| Compound | Space group | System | Theory | Remark | Result |
|---|---|---|---|---|---|
| ScHf₂Al₉ | P4/mmm, tetragonal | neutral boron interstitial, supercell of 24 atoms | GGA-PBEsol | - | density of states within about 0.4 eV of the Fermi energy 0.379 states/eV per atom |
| MgMnBi₂S₄Br₂ | C2/m, monoclinic | - | GGA-PBEsol | not the ground state | conduction-band effective mass 0.81 m_e |
| Y₈As₄PSe₃ | R3̄m, rhombohedral | - | r²SCAN | - | density of states within about 0.4 eV of the Fermi energy 0.285 states/eV per atom |
| 1T-NbS₂ | - | substitutional germanium on the niobium site, 1-in-9 replacement | rVV10 | - | density of states within about 0.4 eV of the Fermi energy 0.488 states/eV per atom |
| Y₃Sc₂Sb₃ | P6₃/mcm, hexagonal | - | r²SCAN | - | lattice constant a 8.780 Å; lattice parameter c 6.129 Å |
| Zr₅In₃ | Fmmm, orthorhombic | (110) slab, slab thickness = 10.2 Å | HSE | - | electron work function 4.14 eV |
| Sr₂Cu₃Al₆ | - | thin (101̄0)-oriented layer, around 13 Å in thickness, indices relative to the ordered structure's axes, outermost Cu exchanged for Ni | HSE | - | density of states within about 0.2 eV of the Fermi energy 0.342 states/eV per atom |
| NbPt₃ | Pmmn, orthorhombic | (100) slab, slab thickness = 9.1 Å | r2SCAN+SOC | - | electron work function 5.06 eV |
| ScAgP₂Se₆ | P3̄1c, trigonal | 2D sheet, 4-layer stack | TASK | doubtful: the cell may not be fully relaxed | calculated bandgap energy 2.31 eV |
| α-cristobalite GeO₂ | P4₁2₁2, tetragonal | (001) slab, slab thickness = 10.8 Å | DFT-LDA | - | ionisation energy 8.26 eV |
| NbS | P-3m1 | In substituting for Nb, 1 in 18 | HSE | - | density of states within about 0.4 eV of the Fermi energy 0.457 states/eV per atom |
| ScV₂B₆ | P6/mmm, hexagonal | neutral vanadium monovacancy, supercell of 27 atoms | DFT-LDA | - | density of states within about 0.4 eV of the Fermi energy 0.241 states/eV per atom |
| BaWO₄ | C2/c, monoclinic | substitutional nickel on the tungsten site, 1-in-4 replacement | r2SCAN+rVV10 | doubtful | calculated maximum bandgap in the neighbourhood of the Fermi energy 2.496 eV |
| Sc2Ti2Sn2O | I4/mmm | (100) surface, 10.3 Å film | HSE | - | calculated bandgap energy 0.00 eV |
| Ti2MoRu | P4/mmm | - | r²SCAN | - | density of states within about 0.4 eV of the Fermi energy 0.836 states/eV per atom |
| MnBiS₂Cl | Pnma, orthorhombic | (010) slab, slab thickness = 7.7 Å | DFT-LDA | not the ground state; doubtful: it includes the strain energy of another functional's geometry | specific surface energy 0.62 J m⁻² |